Computed values

According to hybrid DFT (HSE06), Sb substituting for Se (site 3 of 5) in a sheet of Sn3SSe5 (1 in 15) has a calculated energy gap between occupied and unoccupied states of 0.088 eV and a largest on-site spin moment of 0.203 μB.
According to DFT (r2SCAN), orthorhombic Ti2SeS in Imm2, orthorhombic (remark: doubtful: the average over energy may be far from the value at the Fermi level itself, and can even change the other way) has a DOS near E_F (about ±0.4 eV) of 0.298 states/eV per atom.
According to DFT-PBEsol, the anatase hafnium oxide(001) surface in I41/amd, tetragonal (7.8 Å thick) has an ionization energy of 5.98 eV.
At the DFT-PBEsol level, rhombohedral NaInS2 in R-3m, rhombohedral shows a formation energy per atom of -0.91 eV per atom.
According to DFT-PBE, the orthorhombic CoNi2Al3(100) surface in Cmmm, orthorhombic (8.1 Å thick) has a vacuum work function of 4.95 eV.
According to DFT-PBEsol, the (11-20) surface of TaMoCN in P3m1 (8.7 Å film) has a DOS near E_F (about ±0.2 eV) of 0.371 states/eV per atom.
According to DFT (LDA), a neutral O vacancy (site 3 of 3) in Na2Sb4O11 in R-3c (34-atom cell, from the pure elements) (remark: doubtful: it includes the strain energy of another functional's geometry) has a ΔE_f of 3.04 eV.
According to RPBE, vanadium incorporated on the W sublattice in hexagonal WMoB4 in P-6m2, hexagonal (dopant: V, 16.7%) has a DOS near E_F (about ±0.4 eV) of 0.287 states/eV per atom.
At the DFT (LDA) level, N_i[0] in monoclinic Sc3InGaN5 in Cm, monoclinic (30-atom supercell, referenced to the pure elements) (remark: doubtful: it includes the strain energy of another functional's geometry) shows a ΔE_f of 1.85 eV.
According to DFT-PBEsol, the fluorite-type PtSn2(111) surface (15.1 Å thick) has a vacuum work function of 4.10 eV.
At the DFT-PBEsol level, the (11-20) surface of In2GaAs3 in P3m1 (8.4 Å film) shows a mean nearest-neighbor separation of 2.528 Å, a film thickness (nucleus to nucleus) of 7.080 Å and a shortest interatomic distance of 2.430 Å.
At the BLYP level, the tetragonal cupric oxide(101) surface in P42/mmc, tetragonal (5.0 Å thick) shows a vacuum work function of 5.39 eV. Experimentally, CuO (C2/c) has a work function of 5.34 eV (photoemission).
According to DFT-PBEsol, the trigonal CaCuAlSb2(11-20) surface in P3m1, trigonal (4.4 Å thick) has a surface energy γ of 0.49 J m-2.
According to DFT (r2SCAN), a two-dimensional (2D) nanosheet of Al3In2GaSe6 has a formation energy per atom of -0.76 eV per atom.
According to DFT-PBE, Ag_Ni in tetragonal PtNiAl4 in I422, tetragonal (dopant: Ag, 12.5%) has a lattice parameter along the a axis of 6.038 Å, a lattice parameter c of 5.099 Å, an average of the 10 shortest interatomic distances from the doping site of 2.735 Å and a lattice volume change on a per-atom basis of 1.419 %.
At the RPBE level, V_Sb[0] (site 1 of 2) in rhombohedral SbNiO3 in R3, rhombohedral (supercell of 40 atoms) (remark: doubtful) shows a total magnetization of the cell of 0.263 μB and a largest on-site spin moment of 1.481 μB.